| Compound | Symmetry | measured | Method | Remark | net spin moment [μB/atom] |
|---|---|---|---|---|---|
| O8 Sn1 Sr6 | Fm-3m, no. 225 | - | HSE | - | 0.00 |
| BiScSe | P4/nmm | - | r²SCAN | - | 0.00 |
| Au1 Na2 P1 | Cmcm, no. 63 | - | r²SCAN | - | 0.00 |
| In3 Mg1 Sc4 | Pmma, no. 51 | - | r2SCAN+rVV10 | - | 0.00 |
| K3TbCl6 | P21/c | - | r²SCAN | 4f moments left out | 0.00 |
| tetragonal BiOI | P4/nmm | - | HSE06+D3 | - | 0.00 |
| Rh4Si3As | Pm | - | r²SCAN | - | 0.00 |
| Al1 Co3 Sc2 | R-3m, no. 166 | - | r²SCAN | the magnetic order is undecided | 0.00 |
| Be1 O3 Zn2 | Imm2, no. 44 | - | HSE | - | 0.00 |
| Pd1 Sr1 | Pm-3m, no. 221 | - | r²SCAN | - | 0.00 |
| Pd5Hg2In | I4/mmm | - | r²SCAN | - | 0.00 |
| BaPd2O4 | I41/a | - | r²SCAN | - | 0.29 |
| Hg3SeF4 | Cc | - | r2SCAN+rVV10 | - | 0.00 |
| Hf1 Mo1 V1 | Imma, no. 74 | - | r²SCAN | - | 0.00 |
| Pt4 Rh5 | I4/mmm, no. 139 | - | r²SCAN | the magnetic order is undecided | 0.44 |
| Zn2Cr5(PO4)6 | P-1 | - | r2SCAN+rVV10 | - | 0.00 |
| O12 Sn1 V4 | P-1, no. 2 | - | r²SCAN | - | 0.00 |
| As1 Sc3 Te2 | C2/m, no. 12 | - | vdW-DF3-opt2 | - | 0.00 |
| Li4La3Sb4 | Immm | - | r2SCAN+rVV10 | - | 0.00 |
| orthorhombic bismuth manganite | - | BiMnO3 (phase not stated): saturation moment per atom = 0.72 μB (polycrystal, bulk) | r2SCAN+U | - | 0.80 |
| ZrRhSb | F-43m | - | HSE | - | 0.00 |
| V8Tc | I4/mmm | - | r²SCAN | - | 0.00 |
| Al1 Cd2 Cu1 S2 Se2 | Cm, no. 8 | - | r2SCAN+rVV10 | - | 0.00 |
| Ga1 N4 Nb3 | Pm-3m, no. 221 | - | r²SCAN | - | 0.00 |